compound  space group  system  functional  remark  result  experiment
half-Heusler TiPdSn  No. 216  temperature: 300, doping: 20  r2SCAN  -  complexity factor (n-type, 10²⁰ carriers/cm³, 300 K) 3.1; n-type power factor anisotropy at 300 K (best-axis peak over worst-axis value at the same doping) 1.0; complexity factor Nv*K* at a hole doping level of 10²⁰ cm⁻³ and T = 300 K 2.9; ratio of the maximum p-type power factor along the best axis to the worst-axis power factor at the same carrier concentration and 300 K 1.0  -
Sc2OsB  No. 166  -  r2SCAN  -  atomic volume 16 Å³ per atom  -
LiLuS2  No. 166  -  PBEsol  -  constant-volume pressure rise per kelvin at 300 K from DFT-PBEsol 3.26 MPa/K  -
RbZnAs  No. 187  -  HSE06  -  computed minimum direct energy gap 1.04 eV  -
Mg4Mn2SiO8  No. 139  -  r2SCAN+U  -  E_f -2.7 eV per atom  -
TaNiAl  No. 63  -  r2SCAN+rVV10  the magnetic order is undecided  site magnetic moment (max.) 0.28 μ_B; μ_0M_s 0.00 T; modulus of the electron spin polarization P(EF) 0.0 %; energy of the lowest non-ferromagnetic order relative to the ferromagnetic state -3 meV per magnetic atom  -
GeCl2F2  No. 14  -  r2SCAN+D4  -  magnetic moment 0.0 μB/atom  -
EuMn2GeSi  No. 107  -  r2SCAN  -  G-modulus 56.7 GPa; elastic modulus (E) 134 GPa  -
RbK2AlP2  No. 72  -  HSEsol  -  magnetic moment 0.0 μB/atom  -
CaPdO3  R-3  -  HSE06  -  computed minimum direct energy gap 3.09 eV  -
MoIrP  P-62m  -  PBE  -  E_f -0.5 eV per atom  -
ThB6  No. 221  -  PBE  -  D_calc 7.11 g cm⁻³; energy relative to the most stable decomposition products -26 meV atom⁻¹; cohesive energy of the solid 6.74 eV per atom; density of states at the Fermi level 0.21 per eV per atom  density 7.11 g/cm³ (cubic), cohesive energy 6.26 eV per atom (cubic, atomization energy from thermochemical data at 298 K)
BaH3BO4  No. 146  -  r2SCAN+rVV10  -  B0 69 GPa  -
TlCdCl3  No. 62  -  r2SCAN  -  D_calc 5.27 g cm⁻³; energy relative to the most stable decomposition products -21 meV atom⁻¹; cohesive energy of the solid 2.74 eV per atom  TlCdCl3 (phase not stated): density 5.31 g/cm³
LiHoS2  No. 166  -  r2SCAN  -  D_calc 4.87 g cm⁻³; energy relative to the most stable decomposition products -59 meV atom⁻¹  -
Co7Pd  No. 123  -  r2SCAN  -  magnetic moment 1.7 μB/atom  -
Si4(NH3)H3NBr8  No. 1  without spin polarization  r2SCAN+D4  -  computed minimum direct energy gap 3.36 eV  -
K2Al2As2O7  Cm  -  HSE06  -  computed energy gap 4.7 eV  -
CrO2  No. 87  -  r2SCAN  -  E_f -2.1 eV per atom  CrO2 (P42/mnm): formation enthalpy -2.04 eV/atom (298 K)
W3Co2Si  No. 227  -  r2SCAN  -  atomic volume 13 Å³ per atom  -
UV2N2  No. 166  -  r2SCAN  -  atomic volume 12 Å³ per atom  -
Ca4FeO5  No. 166  -  r2SCAN+U+rVV10  -  D_calc 3.83 g cm⁻³  -
Li3MnGaO4  P-42c  -  r2SCAN  -  magnetic moment 0.0 μB/atom  -
Sn3Se4  No. 36  -  PBE  -  magnetic moment 0.0 μB/atom  -
GdPtSi2  No. 71  -  r2SCAN  -  atomic volume 18 Å³ per atom  -
Na2OsCl6  P21/c  -  r2SCAN  -  atomic volume 24 Å³ per atom  -
KCdAs  No. 194  -  r2SCAN  -  atomic volume 30 Å³ per atom  -
NaAg2PO4  I-42m  -  r2SCAN  -  D_calc 4.97 g cm⁻³; energy relative to the most stable decomposition products 33 meV atom⁻¹; cohesive energy of the solid 4.28 eV per atom  -
Na3Rh7B6  F222  -  r2SCAN  -  atomic volume 13 Å³ per atom  -
NbVP2S6  No. 5  -  r2SCAN+rVV10  -  D_calc 3.37 g cm⁻³; energy relative to the most stable decomposition products 116 meV atom⁻¹; cohesive energy of the solid 4.42 eV per atom  -
AlOSCl5  P21/m  -  r2SCAN+D4  -  magnetic moment 0.0 μB/atom  -
LiB2H7  No. 82  -  PBE  -  D_calc 0.47 g cm⁻³; energy relative to the most stable decomposition products 47 meV atom⁻¹; cohesive energy of the solid 3.20 eV per atom  -